Simulation summary

r2SCAN run on amorphous InGaZnO4, Ga atom (neighbours O at 1.78, 1.85 and 1.87 Å; H at 1.63 Å; nearest metal Zn at 2.87 Å; 1.63 Å from the defect) at an O vacancy holding one H (charge +1; as H on metal; the missing O was bonded to 2 In, 1 Ga and 1 Zn; nearest metals Ga at 1.7 Å, In at 2.4 Å, Zn at 2.6 Å, In at 2.8 Å and Zn at 3.2 Å) (remark: not checked against measurements; a learned potential made the glass; without the cell's charged background, about 0.2 eV higher per unit of positive charge; with the core hole its sign may differ) finished: initial-state gallium 1s core-electron binding energy minus its mean value in the film without defects = 0.36 eV, initial-state chemical shift of the Ga 1s XPS binding energy from the same atom's defect-free value = 0.29 eV